Within r2SCAN meta-GGA, Sb at the Σ5 (001) twist grain boundary in bcc Mo (0.99 nm² per solute atom) (remark: not checked against measurements) is found to have a free-surface segregation energy from a substitutional site in bulk Mo (negative if bound) (solute left where the cleavage finds it) of -3.09 eV.

Re at the Mo(110)/Ti(0001) coincidence interface (one solute per 1.05 nm² of interface, lattice-matched at 15:14 surface cells with a 0.4° twist, mismatch strain of 1.4% and -0.6% taken up by Ti) was studied in r2SCAN meta-GGA (remark: not checked against measurements; an idealized interface, with no sites tried inside the Ti; the partner has distorted; a lower, rearranged form isn't counted; may depend strongly on the coverage; the host has moments that may be an artifact), where its free-surface segregation energy from a substitutional site in bulk Mo (negative if bound) (solute on the Ti fracture surface) equals 0.77 eV.

Within r2SCAN meta-GGA, Sb at the Mo(110)/Ru(0001) coincidence interface (one solute per 1.05 nm² of interface, lattice-matched at 15:16 surface cells with a 24.7° twist, mismatch strain of 3% and 0.9% taken up by Ru) (remark: not checked against measurements; an idealized interface, with no sites tried inside the Ru) is found to have a free-surface segregation energy from a substitutional site in bulk Mo (negative if bound) (solute on the Ru fracture surface) of -2.67 eV.

Within r²SCAN+rVV10, Cu at the coincidence interface between Mo(110) and bilayer graphene (1 solute per 1.12 nm², 16:22 surface-cell coincidence, twist 6.2°, graphene strain -0.1% and -2.6%) (remark: not checked against measurements; an idealized interface, with no sites tried inside the graphene) is found to have a free-surface segregation energy from a substitutional site in bulk Mo (negative if bound) (solute on the graphene fracture surface) of 2.32 eV.